Calculated properties

## ZnNiCo$_2$Sc$_4$ [R-3m, rhombohedral], +4.5% uniaxial strain along [1-100]
MACE-MPA-0 (machine-learned potential) results
volume: 16.4 Å³/atom

## Sn$_3$Al$_3$Rh$_4$Ir$_2$ [Pmmm, orthorhombic]
DFT (PBEsol) results
energy of formation: -0.59 eV/atom